transition-state theory on r2SCAN+rVV10 (no better than guessing on published processes) gives the initial uptake of MoCl5 after the inhibitor pyridine (100 Pa; a full layer wherever it stays) on bare Mo(110) versus amorphous Ta2O5 with 4.7 OH per nm² (precursor at 10 Pa) (remark: this method missed its lab check on sticking probabilities; first steps on ideal surfaces, not a film's selectivity; one patch of a glass that a learned potential made; the limits are for a further step that takes 1 s or no time; the slab has a lower form; this approach missed its lab check on selectivity; uptake on Mo(110) may be too high; uptake on Ta2O5 may be too high) a lower limit of log_10[R_uptake(Mo(110))/R_uptake(Ta2O5)] at 550 °C of -4.7 and an upper limit of log10(R_Mo(110)/R_Ta2O5) for uptake at 550 °C of 0.0.